Calculated properties

1. Si, (Cr_i–Au_Si) defect complex, charge 0, spin 3/2, about C3v symmetry, nucleus: Si with 4 Si at 2.32 to 2.42 Å and 1 Cr at 2.51 Å, 2.51 Å from the atom with the most spin, mean of 3 alike: HSE06 (remark: may be spin-contaminated; sensitive to the k-mesh; the isotropic part lacks core polarization) ²⁹Si a_iso 9.58 MHz, A_dip(²⁹Si) (A∥ = A_iso + 2A_dip) 1.39 MHz
2. MgZnSe2 (P-4m2), F on Se's site, an ordered alloy: r²SCAN+rVV10 Bader charge of the F atom in charge state +1 -0.93 e, Bader charge of the F atom in charge state -1 -0.96 e
3. initially bare hexagonal La2O3(0001), after replacing 3.3 O per nm² by 2 Br each, 1.20 nm² cell: r²SCAN+rVV10 (remark: a rebuilt layer, which a real surface needn't reach) Q_Bader (mean, before modification) of surface La that ends up bonded to 3 added Br 2.09 e, post-modification mean Bader charge of surface La bound to 3 added Br 2.03 e, avg. La-O back bond length, surface before modification, intact bonds, surface La with 3 added Br 2.597 Å, ⟨d(La–O)⟩ of the intact back bonds after modification for surface La bonded to 3 of the added Br atoms 2.356 Å
4. vacant O site near the boundary between non-crystalline La2O3 and non-crystalline SiO2, 0.3 Å into the amorphous SiO2 from interface 1, at a site bonded to 2 La + 1 Si: HISS (remark: one site in one model; a metastable level in HSE06; not converged with the cell's size; the same calculation in HSE06 missed its lab check) defect level (+2/+1) above E_V of a-La2O3 3.18 eV
5. a Ga dangling bond (backed by two As and one O) near the interface of Al2O3 on Ga-terminated GaAs(001), 0.8 Å into the GaAs from interface 1, the upper cation-terminated (001) face of GaAs against Al2O3, total charge 0, reaction: among the atoms of Ga-H + H′2, a step that breaks Al-H and H-H and forms Ga-H and H-H: HISS (remark: one path at one site in one model; not checked against measurements) energy of the reaction end point, taking the isolated charge-neutral passivated site plus H2(g) as zero 0.64 eV
6. F-covered amorphous SiO2 (4.1 F atoms/nm²), etch step (*O)SiF3 + H(g) → *O• + SiHF3(g) (H• breaking the last Si-O back bond, from the Si side; once the site has reacted with 2 HF), at a site where one Si atom starts bonded to F at 1.56, F at 1.57, F at 1.57, O at 1.60 Å, 1.45 nm² cell: ωB97M-V//r²SCAN+rVV10 (remark: not checked against measurements; one patch of a glass that a learned potential made; one site of one small amorphous model; the surface is metastable, as it has a lower form) binding energy of the reactant on the surface before reaction (negative if bound) 0.02 eV
7. reaction Co(EtCp)2* → Co(EtCp)* + (EtCp)* on Co/Si-terminated CoSi2(110): harmonic transition-state theory on RPBE//rev-vdW-DF2 (remark: DFT didn't follow the whole path) log10 of the forward rate constant in s⁻¹ at 200 °C -10.6, log10 of the forward rate constant in s⁻¹ at 300 °C -6.5, log10 of the forward rate constant in s⁻¹ at 400 °C -3.6, log10 of the reverse rate constant in s⁻¹ at 300 °C, per site at unit coverages -15.3, log10 of the reactive sticking probability at 300 °C -22.4
8. amorphous InGaZnO_x (In/Ga/Zn molar ratio 1/2/1), O atom (bonded to 2 Ga and 1 Zn; 3.62 Å from the defect) at an O vacancy holding one H (charge -1; as H on metal; the missing O was bonded to 1 In, 1 Ga and 1 Zn; nearest metals Ga at 1.6 Å, Zn at 1.7 Å, In at 2.5 Å, Zn at 3.2 Å and Ga at 3.2 Å): HSE06 on r²SCAN geometries (remark: such values missed their lab check; a learned potential made the glass; metals trap two of the electrons, and in HSE06 such forms are almost never as stable as charge +1) ¹⁷O quadrupole coupling constant (C_Q) 5.78 MHz
9. P-4m2 Si3Ge with 1.04% of the Si atoms replaced by P (3.8×10²⁰ cm⁻³), ordered alloy, periodic array of neutral dopants, site beside 4 Si, at the undoped r2SCAN lattice, site symmetry -42m, no spin-orbit coupling: TASK on r²SCAN geometries (remark: not checked against measurements; another form is close in energy, and other methods may prefer it) E_F − E_C (rigid-band approximation, undoped host at the same electron concentration) 0.347 eV, rigid-band density of states at the Fermi level of the undoped host at the same electron concentration 2.8e+21 per eV per cm³
10. an extra Au atom in hydrogenated amorphous silicon nitride (SiN:H) with 20% H, charge +3, Fermi level at mid-gap, mean over cells' lowest sites: r²SCAN+rVV10 on r²SCAN geometries (remark: not checked against measurements; the glass is a bond-switching model; the guest binds to a flaw of the glass in some cells) solution energy with respect to elemental bulk Au 5.85 eV, solution energy relative to an isolated Au atom 2.03 eV
11. reaction Ir(hfac)(CO)2(g) + 1/2 Si2H6(g) → Ir(s) + SiH3OC(CF3)(CHC(CF3)(O))(g) + 2 CO(g), hfac: hexafluoroacetylacetonate: ωB97M-V with measured sublimation enthalpies (remark: this method missed its lab check) reaction enthalpy at 298 K -0.03 eV
12. Re interstitial inside the layer of free-standing monolayer 2H-MoS2: dielectric-dependent range-separated hybrid r²SCAN thermodynamically stable charge state with the Fermi level at mid-gap 0.00 e, highest stable charge state 1 e, minimum stable defect charge q_min -1 e
13. IrSi (iridium silicide) (Pnma, #62), isolated 1.88 nm thick (001) slab, 24 atomic layers, both faces Si-terminated and cut 0.89 Å above the next Ir layer, 300 K, current along [010]: RPBE on rescaled r²SCAN geometries (remark: not checked against measurements) conductance per unit width in the ballistic limit 15.1 G₀/nm, ballistic Landauer conductance per cross-sectional area G/A 0.615 ×10¹⁵ S/m², ballistic conductance per area normalized to the bulk value 0.910, σ/σ_bulk in the constant relaxation time approximation with τ = τ_bulk 0.747
14. initially bare Nb(110), after adsorbing 9.8 S per nm², removal of one surface atom as Nb(g), 0.92 nm² cell: RPBE//r²SCAN+rVV10 (remark: not checked against measurements; a rebuilt layer, which a real surface needn't reach; an upper bound) energy cost of removal at the easiest site found, with any ligands abstracted from the surface 6.70 eV
15. solid Gd(hmds)(C10H9)2 (C10H9 has SMILES Cc1cc2cccc[c-]2c1), molecular crystal, space group P21/c, 4 formula units per primitive cell: PBE0-D4//rev-vdW-DF2 (remark: the same calculation in rev-vdW-DF2 missed its lab check on differences between like compounds) magnitude of the static lattice energy (vibrations neglected) 129.5 kJ/mol, sublimation enthalpy at 298 K from the static energy with a −2RT correction 124.6 kJ/mol, D4 dispersion correction to the static sublimation energy 154.4 kJ/mol
16. monoclinic HfO2 (P21/c, #14), (In_Hf–F_O) defect complex, charge -1, spin 1/2, on the O site with 3 Hf at a mean 2.08 Å, about C1 symmetry, nucleus: F with 2 Hf at 2.09 to 2.18 Å, 1 In at 2.28 Å and 1 O at 2.37 Å, part of the defect, 2.28 Å from the atom with the most spin: HSE06 (remark: this charge is never the stable one) spin density integrated over the atom's Voronoi cell 0.057 electrons, spin-up minus spin-down s occupation in the atom's PAW sphere 0.007 electrons, N_p↑ − N_p↓ in the atom's PAW sphere 0.016 electrons